## bare Cu(110), surface Cu atom (bonded to 11 Cu, and to Al of the adsorbate; 1.1 Å below the adsorbate-free surface's top heavy atom) beside the adsorbed product of the step AlMe3 → AlMe2* + Me*, coverage 0.93 per nm²
PBEsol ΔSCF on r2SCAN+rVV10 geometries results
remark: its lab check passed, but had no case like this; the product may have lower forms
E_B(Cu 2p3/2) (E_F = 0, calibrated to one experimental line): 932.97 eV
ΔE_B(Cu 2p3/2) relative to the substrate line: 0.16 eV